When V(Al)⁰ in iron monoaluminide in Imma (Fe-rich limit, 36-atom supercell) is calculated with SevenNet-l3i5 (machine-learned potential), the E_form is 1.41 eV. We ran optB88-vdW on V(Cd)⁰ (site 1 of 2) in Cd2Hg2Te7Zn3 in Cm (42-atom supercell, elemental reference states) (remark: doubtful: it includes the strain energy of another functional's geometry) and found that its E_form is 1.42 eV. We ran HSE on V(In)⁰ in AlHf9In2 in P4/mmm (24-atom supercell, elemental reference states) (remark: doubtful: it includes the strain energy of another functional's geometry) and found that its E_form is 3.74 eV. We ran GGA-PBEsol on V(Br)⁰ (next to 1 Pt) in Br6Cs2HgPt in I4/mmm (30-atom supercell, elemental reference states) and found that its E_form is 1.84 eV. We ran PET-OMat-S (machine-learned potential) on V(Ge)⁰ (site 1 of 8) in Ge2Si in Cm (Ge-rich limit, 72-atom supercell) (remark: doubtful: a label or description may not fit the structure that was computed) and found that its E_form is 2.75 eV. When a neutral Si vacancy (5-fold site) in MgLa2Rh4Si3 in P-4m2 (30-atom cell, from the pure elements) is calculated with vdW-DF (remark: doubtful: it includes the strain energy of another functional's geometry), the E_form is 2.49 eV. When V(Al)⁰ (10-fold site) in Al9BaFe2 in P6/mmm (24-atom supercell, elemental reference states) is calculated with r²SCAN, the E_form is 2.12 eV. When V(Hf)⁰ in Ge2HfNi3 in P63/mmc (36-atom supercell, elemental reference states) is calculated with PET-OMat-S (machine-learned potential), the E_form is 2.78 eV.